First-principles data

| Compound | Space group | System | Method | Result |
|---|---|---|---|---|
| La₄As₃ | I4̄3d | - | r2SCAN+rVV10 | bulk elastic modulus 68 GPa |
| GaAlSb2 | R3m | neutral Al vacancy, Al-rich | r2SCAN+rVV10 | E_form 2.74 eV |